crystal  symmetry  case  theory  remark  result
amorphous Ga-Zn oxide (Ga:Zn = 2:1)  -  O atom (bonded to 1 Ga and 2 Zn; 2.79 Å from the defect) at an O vacancy holding one H (charge +1; as H on metal; the missing O was bonded to 2 Ga and 2 Zn; nearest metals Ga at 1.7 Å, Ga at 2.2 Å, Zn at 2.5 Å, Zn at 2.5 Å and Zn at 2.9 Å)  LAK on r²SCAN geometries  such values missed their lab check; a learned potential made the glass  nuclear quadrupole coupling constant C_Q of ¹⁷O 4.96 MHz
second intermediate in the aqueous cleavage of the Si-O bond of Si-OH at a corner of the cube Si8O12, whose other corners bear H (a cluster model of SiO2) by HF2⁻  -  3 further explicit waters, etchant at 1 mol/L, associative path; at this point: adduct  B3LYP-D4/C-PCM  -  silicon–oxygen separation along the bond to the leaving group 1.893 Å; d(Si–F) of the new bond 1.634 Å; angle between the newly formed bond and the leaving-group bond 83 degrees
a-InGaO (In:Ga = 1:5)  -  In atom (with a share of the trapped electrons; neighbours O at 2.11, 2.19, 2.24 and 2.30 Å; nearest metal Ga at 2.62 Å; 3.51 Å from the defect) at an O vacancy holding one H (charge -1; as H on metal; the missing O was bonded to 3 Ga; nearest metals Ga at 1.9 Å, Ga at 2.1 Å, Ga at 2.2 Å, Ga at 3.2 Å and Ga at 3.3 Å)  HSE06 ΔSCF on r²SCAN geometries  not checked against measurements; a learned potential made the glass; metals trap two of the electrons, and in HSE06 such forms are almost never as stable as charge +1; without the cell's charged background, about 0.2 eV higher per unit of positive charge  core-electron binding energy shift ΔCEBE of In 3d from the In mean in the defect-free film -0.86 eV
Al(CH3CH(CH2)CH3)3* -> Al(CH3CH(CH2)CH3)2* + CH3CH(CH2)CH3* on Al/Sc-terminated Al3Sc(111) with 3.4×10¹⁴ N(CH3)2 cm⁻² preadsorbed  -  2.03 nm² cell  r²SCAN+rVV10//rev-vdW-DF2  the same calculation in rev-vdW-DF2 missed its lab check on clean surfaces' barriers; the layer rearranges into a higher form than its reference, and a lower one may exist; the barrier may be far too high, as the top wasn't joined to the reactant; getting through the layer probably has a higher barrier; no saddle, as the path falls straight to the products  ΔE_max of the proposed path vs. adsorbed reactant 0.42 eV; barrier along the proposed path, relative to the gas-phase reactant -0.06 eV
amorphous multicomponent oxide with In, Ga and Zn cations in a mole ratio of 3:2:1  -  Zn atom (bonded to 4 O; 2.57 Å from the defect) at an O vacancy (charge +2; the missing O was bonded to 1 In, 1 Ga and 1 Zn; nearest metals Ga at 2.2 Å, In at 2.5 Å, Zn at 2.6 Å, In at 3.1 Å and Ga at 3.5 Å)  r2SCAN  not checked against measurements; a learned potential made the glass; without the cell's charged background, about 0.2 eV higher per unit of positive charge; with the core hole its sign may differ  initial-state contribution to the Zn 1s binding energy shift from the average over Zn atoms in the defect-free film 0.60 eV; initial-state contribution to the Zn 1s binding energy shift, referenced to the same atom with no defect present 0.44 eV
vitreous Al3O3N  -  one Kr atom, at one cell's bottleneck, in a ring of 5 Al, 3 N and 2 O atoms, centred 1.85 Å from the nearest atom of the undisturbed glass, closest contact Kr to Al 2.33 Å  transition-state theory on r²SCAN+rVV10  not checked against measurements; a learned potential made the glass; bonds of the glass change; a lower path may be missing; uncertain by an order of magnitude or more; a real film may be far more permeable  log₁₀[P/(mol m⁻¹ s⁻¹ Pa⁻¹)] (that cell, dilute gas, 25 °C) -147.3; log₁₀[P/(mol m⁻¹ s⁻¹ Pa⁻¹)] (that cell, dilute gas, 200 °C) -98.3; log₁₀[P/(mol m⁻¹ s⁻¹ Pa⁻¹)] (that cell, dilute gas, 400 °C) -73.5
trigonal Ni2Al3  P-3m1, #164  Cd diffusing by the vacancy mechanism, starting from Cd on Ni's site and a vacancy of Ni, whose lowest pair has Cd moved to Al's site, rich limits set by the pure elements or spontaneous vacancies, ignoring other compounds  optB86b-vdW on r²SCAN geometries  the same calculation in r2SCAN missed its lab check; an upper bound; diffusion in real samples may be far faster  activation energy of diffusion with equilibrium vacancies, Ni-rich 4.02 eV; activation energy of diffusion with equilibrium vacancies, Al-rich 2.47 eV
a-InZnO (In:Zn = 1:3)  -  O atom (bonded to 3 Zn; to 4 Zn without the defect; 2.90 Å from the defect) at an O vacancy with one H 3.4 Å away (charge -1; as H on metal; the missing O was bonded to 4 Zn; the metals nearest to the vacant site are In at 1.8 Å, Zn at 1.9 Å, Zn at 1.9 Å, Zn at 2.7 Å and Zn at 3.1 Å)  r2SCAN  not checked against measurements; a learned potential made the glass; it may ionize in a larger cell; metals trap two of the electrons, and in HSE06 such forms are almost never as stable as charge +1; without the cell's charged background, about 0.2 eV higher per unit of positive charge; with the core hole its sign may differ  initial-state contribution to the O 1s binding energy shift from the average over O atoms in the defect-free film -0.38 eV; initial-state contribution to the O 1s binding energy shift, referenced to the same atom with no defect present -0.40 eV
an O vacancy with 2 N in place of 2 O beside it near the interface of amorphous La2O3 on amorphous SiO2  -  1.8 Å into the amorphous La2O3 from interface 1  HSE06  one site in one model; involves a charge at which two N have bonded as N2 or its anion; the defect moves or rebonds away from this site  total spin moment in charge state +2 0.00 Bohr magnetons
amorphous multicomponent oxide with In, Ga and Zn cations in a mole ratio of 2:3:1  -  O atom (bonded to 3 Ga; 2.68 Å from the defect) at an O vacancy with one H 2.9 Å away (charge -1; as H on metal; the missing O was bonded to 2 In and 2 Ga; the metals nearest to the vacant site are Zn at 0.9 Å, In at 2.2 Å, In at 2.4 Å, Ga at 2.6 Å and Zn at 3.4 Å)  LAK on r²SCAN geometries  such values missed their lab check; a learned potential made the glass; metals trap two of the electrons, and in HSE06 such forms are almost never as stable as charge +1; the sign means little, as η is near 1  nuclear quadrupole coupling constant C_Q of ¹⁷O 4.09 MHz
reaction CH3CH2CH2* → CH3CH2CH* + H* on Al-terminated D023-ZrAl3(110)  -  -  harmonic transition-state theory on rev-vdW-DF2  this method missed its lab check on barriers  base-10 logarithm of the forward reaction rate constant in s⁻¹ at 200 °C 0.6; base-10 logarithm of the forward reaction rate constant in s⁻¹ at 300 °C 2.7; base-10 logarithm of the forward reaction rate constant in s⁻¹ at 400 °C 4.2; log₁₀(k_−1/s⁻¹), reverse step, per site with θ = 1 for each reacting adsorbate, T = 300 °C 0.9
H/Si(111) at a coverage of one H on every top-layer Si atom  -  etch step (*Si)SiBr3 + HBr(g) → *SiH + SiBr4(g) (HBr breaking the last Si-Si back bond), 1.15 nm² cell  HSE06-D3(BJ)//r²SCAN+rVV10  not checked against measurements  ΔE_ads prior to reaction (< 0 when bound) -0.28 eV; E_rxn (non-interacting products minus non-interacting reactants) -0.04 eV
V_O defect in amorphous In-W oxide, In/W = 5/1  -  mean over 3 sites with 2 In around the O site, Fermi level at the conduction band minimum, against ½O2  HSE06  a learned potential made the glass; not checked against measurements; single trapped electrons weren't searched, and may be lower in hybrids; at some sites another trap is over 1 eV lower  ΔE_f (charge 0) 3.40 eV
one S atom on free-standing monolayer h-BN with a four-atom hole (one N and its three neighbours) whose 6 rim atoms are replaced by O  -  -  transition-state theory on rev-vdW-DF2 on r²SCAN+rVV10 geometries  not checked against measurements; a lower path may be missing; the atom probably desorbs more easily than it passes; rough, by a factor of ten or more; no tunnelling  log10 of the rate constant in s⁻¹ for crossing the barrier through the sheet from the landing site at 25 °C -4.5; log10 of the rate constant in s⁻¹ for crossing the barrier through the sheet from the landing site at 400 °C 4.2
AlN(10-10), with one NH2 on each top Al and one H on each top N  -  Cl atom (in Cl3Ti; bonded to Ti) of the adsorbed product of the step N-H* + TiCl4 → N-TiCl3* + HCl, coverage 1.08 per nm²  r²SCAN ΔSCF on r²SCAN+rVV10 geometries  its lab check passed, but had no case like this; the product may have lower forms  Cl 2p3/2 core ionization energy (relative to the vacuum level of the surface with no adsorbate, calibrated using one experimental peak) 201.37 eV
NiSi  Pnma  Pt-O pair (Pt on Ni's site and O off-centre on a vacant Ni site), MnP type structure, 96-site supercell, 2.98 Å apart, on lattice sites 3.85 Å apart, sharing 2 host neighbours, O beside 3 Si  PBEsol on rescaled r²SCAN geometries  not checked against measurements; may include binding to the vacancy beside O; the interaction reaches far, so further shells and periodic images may matter  E_bind (> 0 attractive, < 0 repulsive) 0.032 eV